formula; space group; case; functional; remark; result
m-zirconium(IV) oxide; -; interstitial H adjacent to a substitutional Hf impurity at the Zr site (Hᵢ–Hf_Zr), C1 geometry, q = +1; r2SCAN; -; "bond length r(H–O) in the defect centre 0.978 Å; H···A distance (A = nearest acceptor faced by the defect H, here O) 1.948 Å; total spin moment m_spin 0 μ_B"
α-quartz silicon(IV) oxide; P3₂21, trigonal; interstitial H (Hᵢ), C1 geometry, q = +1; PBEsol at r2SCAN's lattice; may depend on the cell's size and k-points; "bond length r(H–O) in the defect centre 1.036 Å; H···A distance (A = nearest acceptor faced by the defect H, here O) 1.71 Å"
HfZrO4; Pc; Si on Hf's site next to interstitial H, polar orthorhombic phase, Hf and Zr in alternate (001) planes, charge +1, C1 symmetry; RPBE at r2SCAN's lattice; the structure may be metastable in r2SCAN; "bond length r(H–O) in the defect centre 0.988 Å; H···A distance (A = nearest acceptor faced by the defect H, here O) 1.769 Å; average distance between the defect Si atom and 5 neighboring O atoms 1.828 Å"
sapphire (aluminum(III) oxide); -; interstitial H adjacent to a substitutional Ca impurity at the Al site (Hᵢ–Ca_Al), C1 geometry, q = +1; HSE06 at r2SCAN's lattice; -; "bond length r(H–O) in the defect centre 0.989 Å; H···A distance (A = nearest acceptor faced by the defect H, here O) 1.746 Å"
zinc monoxide (ZnO); -; interstitial H adjacent to a Zn vacancy defect (Hᵢ–Vac_Zn), charge state -1, Cs symmetry; RPBE at r2SCAN's lattice; further local modes may be missing; "bond length r(H–O) in the defect centre 0.991 Å; H···A distance (A = nearest acceptor faced by the defect H, here O) 2.31 Å"
monoclinic HfO2; P21/c; Sc on Hf's site next to interstitial H, charge 0, C1 symmetry; RPBE at r2SCAN's lattice; -; "bond length r(H–O) in the defect centre 0.991 Å; H···A distance (A = nearest acceptor faced by the defect H, here O) 1.799 Å"
InGaZnO4; P2/m; Al on Ga's site next to interstitial H, Ga and Zn ordered in rows, charge +1, C1 but nearly Cs symmetry; r2SCAN; -; "bond length r(H–O) in the defect centre 0.969 Å; H···A distance (A = nearest acceptor faced by the defect H, here O) 2.106 Å; average distance between the defect Al atom and 3 neighboring O atoms 1.817 Å; total spin moment m_spin 0 μ_B"
β-gallium sesquioxide; C2/m, monoclinic; interstitial H adjacent to a substitutional Be impurity at the Ga site (Hᵢ–Be_Ga), charge state +1, 4-fold coordinated Ga site, C1 symmetry; r2SCAN; -; "bond length r(H–O) in the defect centre 0.971 Å; H···A distance (A = nearest acceptor faced by the defect H, here O) 2.179 Å; d_min(Be–O) at the defect 1.585 Å; total spin moment m_spin 1 μ_B"